Calculated properties

SrNi4Si in Cmcm by DFT (r2SCAN) → magnetization M 0.00 μB/atom
Pt2VTi in I4/mmm by DFT (r2SCAN) → magnetization M 0.00 μB/atom
Sc9B in R-3m by DFT (r2SCAN) (remark: the magnetic order is undecided) → magnetization M 0.00 μB/atom
MoMgLiN3 in Cc by DFT (r2SCAN) → magnetization M 0.00 μB/atom
Bi4SnCr2 in P4/mmm by r2SCAN+rVV10 → magnetization M 0.00 μB/atom
MoTiC2 in P63/mmc by DFT (PBEsol) → magnetization M 0.00 μB/atom
Ru4C in Cmmm by DFT (r2SCAN) → magnetization M 0.00 μB/atom
BaTeSe2 in P-421m by r2SCAN+rVV10 → magnetization M 0.00 μB/atom